Simulation summary

gaseous SO2Br2⁻, doublet, anion of: dibromodioxosulfur by ωB97X-D3(BJ) → Hirshfeld charge on S 0.38 e, Hirshfeld atomic charge of each O -0.33 e, Hirshfeld atomic charge of each Br -0.36 e, Hirshfeld spin on S 0.21, Hirshfeld spin population on each O atom 0.03, Hirshfeld spin population on each Br atom 0.36
gas-phase reaction W(OiPr)6 → W(OH)(OiPr)5 + propene by ωB97M-V//PBE0-D3(BJ) (remark: not checked against measurements) → reaction enthalpy ΔHr at T = 298 K 82.7 kJ mol⁻¹, Gibbs energy change on reaction at 298 K and 1 bar 20 kJ mol⁻¹, Gibbs energy change on reaction at 500 K and 1 bar -25 kJ mol⁻¹, Gibbs energy change on reaction at 700 K and 1 bar -69 kJ mol⁻¹
yttrium-doped wurtzite AlN (16.7% of cation sites) with dopants filling consecutive basal planes in turn, stress-free, Al40Y8N48 cell, lowest unconstrained path found for polarization reversal in 48 formula units by DFT-r2SCAN (remark: not checked against measurements) → polarization reversal barrier 50.7 meV per formula unit
tetragonal P42/nmc ZrO2 with Mg substituting 9.38% of the cation sites and charge-compensating vacancies on 4.69% of the O sites, stress-free, one quasi-random Zr29Mg3O61 cell by DFT (LDA) (remark: the same calculation in r2SCAN+rVV10 missed its lab check; a more distorted form of the stress-free polar phase is lower) → ΔE vs. Pca2_1 -58.5 meV per formula unit
Σ9 (114)[1-10] symmetric tilt grain boundary in CsCl-type IrAl by RPBE (remark: not checked against measurements) → work of separation of the interface 3.38 J/m2
the transition state for diffusion of F into the Si-terminated C54-TiSi2(111) surface, axes a < b < c, the most weakly bound atom of an adsorbed layer of 4.4 F atoms/nm² (3 per cell), with the others left on the surface, between its most stable site on the surface and that up to 2.15 Å deep by rev-vdW-DF2 (remark: the clean surface is partly reconstructed; the saddle leads to a state with another adatom moved) → maximal host-lattice displacement u_max produced jointly by all F atoms in the cell 0.90 Å, F-induced host strain energy (supercell total for all F atoms) 2.05 eV
a-HfO2 slab with 6.7 surface OH per nm², reaction C6H13S* → C6H12 + S* + H* at a full inhibitor layer of hexanethiol (bound by HexSH + OH* → C6H13S* + H2O; 4.2 per nm²), 1.19 nm² cell by transition-state theory on rev-vdW-DF2//r2SCAN+rVV10 (remark: r2SCAN+rVV10 missed its lab check on layers' densities and losses; one patch of a glass that a learned potential made; the loss may only thin the layer; with estimated vibrations) → log10 of the site-normalised net rate (s⁻¹) at 150 °C, parallel reactions not considered -10.3, log10 of the site-normalised net rate (s⁻¹) at 250 °C, parallel reactions not considered -5.8, log10 of the site-normalised net rate (s⁻¹) at 350 °C, parallel reactions not considered -2.8, log10 of the site-normalised net rate (s⁻¹) at 450 °C, parallel reactions not considered -0.6
intermetallic NaAuSn (space group Pnma), r2SCAN structure, axes b < a < c by DFT-PBEsol → ballistic conductance per unit area across the (111) plane 0.323 ×10¹⁵ S/m²
initially clean GaAs(110) after adsorption of 5.9 Cl atoms per nm², 1.35 nm² cell by r2SCAN+rVV10 (remark: a rebuilt layer, which a real surface needn't reach) → broken backbonds per supercell 8
zinc-blende InSb (space group F-43m), interstitial Ti by DFT-HSE06 (remark: a lower state may be missing; a charge may not be stable; a further charge may be stable; this method missed its lab check) → highest stable charge state 2 e
hydroxylated ZrO2(-111) in the monoclinic phase, with 4.5 bridging OH/nm², reaction O-H* + Ru(EtCp)2 → O-Ru(EtCp)* + EtCpH (Ru(EtCp)2 = bis(ethylcyclopentadienyl)ruthenium) at a full inhibitor layer of acetic acid (bound by AcOH + OH* → C2H3O2* + H2O; 4.5 per nm²), less one molecule per cell,, 1.33 nm² cell by rev-vdW-DF2//r2SCAN+rVV10 (remark: not checked against measurements) → transition-state energy relative to the separated reactants 2.07 eV, energy barrier with respect to the adsorbed state 2.98 eV, shift of the transition-state energy by the inhibitor, inhibited less uninhibited surface, each at its best site 1.19 eV, reaction energy from the separated reactants to the adsorbed products 1.28 eV, overall reaction energy, separated reactants to separated products 1.62 eV
Zr substituting for Ni at the Σ5 (210)[001] symmetric tilt grain boundary in NiAl with the CsCl structure, substituting on the most compressed Ni site, one solute atom per 0.73 nm² by DFT-r2SCAN (remark: not checked against measurements; a lower, rearranged form isn't counted) → segregation energy from substitutional solution in the NiAl bulk (negative when the solute is bound) -1.35 eV
amorphous InGaZnO4 of low density (5.53 g/cm³), Zn atom (bonded to 3 O; to 4 O without the defect; 2.58 Å from the defect) at an O vacancy holding two H (charge +2; as one H on metal and a hydroxyl; the missing O was bonded to 2 In and 1 Zn; nearest metals In at 2.1 Å, In at 2.1 Å, Zn at 2.6 Å, Zn at 3.6 Å and Zn at 3.6 Å) by DFT-r2SCAN (remark: such values missed their lab check; a learned potential made the glass) → C_Q (e²qQ/h) of ⁶⁷Zn 53.5 MHz, EFG tensor asymmetry 0.11
Σ9 (111)/(-1-15)[1-10] asymmetric tilt grain boundary in bcc Ta by LAK + Landauer transport (remark: the same calculation in r2SCAN missed its lab check; may depend on the cell's size) → area-specific resistance 1.24 fΩ m², electron reflection coefficient R (mean), (111) side incidence 66.7 %, electron reflection coefficient R (mean), (-1-15) side incidence 67.7 %, G/A (Landauer) 0.5424 ×10¹⁵ S/m²
the aqueous oxidation of the Ge-Ge bond of GeH2(OH)-GeH3 (a cluster model of germanium) by H2O2, 3 further explicit waters, etchant at 1 mol/L, multistep oxidation by PBE0-D3(BJ)/SMD//B3LYP-D4 (remark: this method missed its lab check; in ωB97M-V/SMD it lies below a neighboring minimum, so is no barrier from that side) → Gibbs free energy of the first transition state (Ge-O bond formation and 2 H transfers) relative to the separated reactants at 25 °C 87.3 kJ mol⁻¹
WC (space group P-6m2), dissolved Cu, rich limits set by the pure elements or spontaneous vacancies, ignoring other compounds by RPBE on r2SCAN geometries (remark: not checked against measurements) → Q_int (equilibrium, W-rich, from the most stable site) 5.56 eV, Q_int (equilibrium, C-rich, from the most stable site) 5.97 eV
intermetallic ZrAl (space group Cmcm), off-center N on the Al site by DFT-r2SCAN (remark: not checked against measurements; may depend on the cell's size) → formation energy above that of the most favorable N site, at the Zr-rich extreme where the formation energy of a native defect falls to zero 1.06 eV, formation energy above that of the most favorable N site, at the Al-rich extreme where the formation energy of a native defect falls to zero 2.40 eV, ΔEf relative to the most stable N site (midpoint chemical potentials) 1.73 eV
gas-phase dissociative ionization e⁻ + AlMe(NMe2) → Al(NMe2)⁺ + CH3 + 2 e⁻ by B2GP-PLYP-D3(BJ)//ωB97X-D3(BJ) (remark: not checked against measurements) → 0 K thermochemical threshold energy 9.42 eV
SiH2Cl2 → SiHCl2 + H (gas phase) by r2SCAN-D4//ωB97X-D3(BJ) (remark: not checked against measurements) → bond dissociation energy D_0 3.67 eV
Si dangling bond (back-bonded to one Ge, one O and one Si) with added Cl near the interface between HfO2/SiO2 and Si0.5Ge0.5(001) strained to the Si lattice, 0.6 Å into the Si0.5Ge0.5 from interface 1, the upper (001) face of Si0.5Ge0.5 against SiO2 by HISS (remark: one site in one model; the site was built around H, so may be tight; a lower structure may be missing; not checked against measurements) → binding energy of Cl relative to a free Cl atom (positive if bound), charge state 0 before and after binding 3.87 eV, Eb vs. free Cl atom (EF = EV of Si0.5Ge0.5, positive when bound) 3.82 eV, binding energy with respect to free atomic chlorine for a mid-gap Fermi level in Si0.5Ge0.5 (positive means favourable) 3.87 eV, E_bind(Cl) (isolated-atom reference, exothermic positive, EF = E_CBM of Si0.5Ge0.5) 3.87 eV
polar orthorhombic (Pca21) ZrO2 with Lu on 12.5% of the cation sites and Nb on 12.5% of the cation sites, stress-free, one quasi-random Zr24Lu4Nb4O64 cell, uniform polarization reversal with the polar and spacer layers swapping roles by DFT-PBEsol (remark: the same calculation in r2SCAN+rVV10 missed its lab check; another path to the same state is lower; real films switch at far lower fields) → forward intrinsic coercive field (maximum-slope estimate from the switching path) 11.7 MV/cm, intrinsic Ec from the steepest slope of the path (backward) 13.4 MV/cm
gaseous BCl2(AsH3)⁻, singlet, anion of: (arsine)dichloroboron by ωB97X-D3(BJ) → centre-to-ligand B–Cl distance 1.869 Å, B–As distance 2.780 Å, ∠As–B–Cl 119 degrees, angle between two B–Cl bonds 106 degrees
4H-SiC (space group P63mc), interstitial Ag, net spin 1 μB at charge +2 and 0 μB at charge +1, in a metastable form at charge +1 by DFT-r2SCAN (remark: such barriers missed their lab check, and real ones can be far lower) → classical hole capture barrier at charge +1 from the configuration coordinate diagram 0.00 eV, Marcus barrier height for hole trapping at the defect with charge +1 0.00 eV
gas-phase reaction BH2(NEtMe) → BH + HNEtMe by transition-state theory on ωB97M-V//PBE0-D3(BJ) (remark: not checked against measurements; the saddle lies below the separated products; the program warned about an electronic state) → log10(k∞/s⁻¹) at 200 °C -38.1, log10(k∞/s⁻¹) at 300 °C -28.3, log10(k∞/s⁻¹) at 400 °C -21.5
amorphous Si3N4 with 4.3 NH2 and 4.3 NH per nm², C atom (bonded to 3 H and C) of intact adsorbed BuNH2, coverage 0.86 per nm² by r2SCAN+rVV10 (remark: one small patch, and a learned potential made the glass; the surface is metastable, as it has a lower form; a bond of the surface opens) → internuclear distance of the carbon-hydrogen bond 1.09 Å, interatomic distance between bonded C atoms 1.52 Å, height relative to the topmost heavy atom of the surface before adsorption 3.3 Å
polar orthorhombic (Pca21) ZrO2 with Y on 3.12% of the cation sites, Sc on 3.12% of the cation sites and compensating vacancies on 1.56% of the O sites, stress-free, one quasi-random Zr30YScO63 cell, uniform polarization reversal through the tetragonal structure by r2SCAN+rVV10 → mean distance moved by the anions relative to the cations 0.540 Å, average dynamical charge per anion along the switching path -1.97 e
fourth transition state in the aqueous cleavage of the Si-N bond of Si(NHSiH3)2F-NHSiH3 (a cluster model of silicon nitride) by F⁻, 3 further explicit waters, etchant at 1 mol/L, associative path; at this point: Si-N breaks by ωB97M-V/SMD//B3LYP-D4 → Si-N Wiberg bond order (bond to the leaving group) 0.18, intrinsic atomic orbital partial charge on the central silicon atom 1.82 e, leaving-nitrogen IAO charge -0.97 e
(101)-oriented α-cristobalite SiO2 with a single-silanol surface concentration of 4.9 × 10¹⁴ cm⁻², O atom (in Cl2HOZr; bonded to H and Zr; donating an H bond to O) of the adsorbed product of the step O-ZrCl3* + H2O → O-ZrCl2(OH)* + HCl (earlier: ZrCl4 binds at O-H and loses Cl as HCl), coverage 0.61 per nm² by r2SCAN ΔSCF on r2SCAN+rVV10 geometries (remark: not checked against measurements; the product may have lower forms) → O 1s binding energy shift relative to O bonded to 2 H in gas-phase H2O -2.97 eV, O 1s CLS in the initial-state approximation, relative to O bonded to 2 H in an isolated H2O molecule -0.08 eV, final-state contribution to the O 1s core-level shift relative to O bonded to 2 H in gas-phase H2O -2.89 eV
single gas-phase pair of neutral Ca and La atoms, lowest electronic state found, relative to the separate atoms by scalar-relativistic r2SCAN (remark: not checked against measurements; r2SCAN's free La atom has a configuration that isn't the lowest in CCSD(T)) → interatomic potential at 2.8 Å -0.628 eV
OH-containing amorphous SiO2 (OH/Si molar ratio 1/6, cell composition Si36O75H6), reaction Si-O + H2O → Si-OH + H-O of one molecule with one Si-O bond, at one 1.63 Å bond picked for a low transition state, with the attacked Si bonded to 4 O, and the leaving O to 2 Si at an angle of 138° to the bond by r2SCAN+rVV10 (remark: this method missed its lab check on reaction energies; the glass is a bond-switching model) → ΔG_rxn (25 °C, each gas at 1 bar) 0.23 eV, ΔG_rxn (400 °C, each gas at 1 bar) 0.82 eV, ΔG_rxn (900 °C, each gas at 1 bar) 1.58 eV
elementary step NH3(ads) + F(ads) → NH2(ads) + HF(ads) on tetragonal MoSi2(112) with Si termination by harmonic transition-state theory on RPBE//rev-vdW-DF2 (remark: a lower minimum than the products' lies just after the saddle) → lg(k_rev/s⁻¹) at 300 °C, site-normalised, unit coverages 11.7
Zr (space group P63/mmc), Ag_i center by optB86b-vdW on r2SCAN geometries (remark: not checked against measurements) → E_sol(Ag) vs. bulk Ag 2.39 eV